Calculated properties

Compound, Symmetry, Case, Theory, Remark, Result
monoclinic InYI6, C2, -, PET-OMAD-S+D3(BJ) (machine-learned potential), -, atomic volume 36 Å³/atom
tetragonal NiCo8, I4/mmm, -, r²SCAN, -, N(E) within ~0.4 eV of EF 0.824 states/eV per atom; spin polarisation of the electronic states near the Fermi level -67.22 %; largest local magnetic moment (spin contribution) 1.953 Bohr magnetons
tetragonal Al2CoFe, P4/mmm, -, PBEsol+DMFT, -, maximum PM-phase persistent d-shell moment 0.485 Bohr magnetons; largest instantaneous d-shell moment m_inst 1.670 Bohr magnetons
orthorhombic AlCr2VB4, Pmmm, "Fe dopant on a Cr site (Fe_Cr), 1 in 8", HSE, -, N(E) within ~0.4 eV of EF 0.241 states/eV per atom
trigonal Zn3CdMg2S6, P31m, -, DFT-LDA, doubtful: it includes the strain energy of another functional's geometry, E_form -1.0 eV/atom
trigonal PtTlAsO6, P312, "(11-20)-oriented surface, 7.6 Å film", HSE, -, E_surf 1.4 J/m^2
orthorhombic GaPd4La2As3, C222, "Ag dopant on a Pd site (AgPd) (site 3 of 3), 1 in 12", MS-PBEl, -, N(E) within ~0.4 eV of EF 0.441 states/eV per atom
rhombohedral ZnCN2 (zinc carbodiimide), R-3m, -, vdW-DF2, -, electron effective mass 0.59 mₑ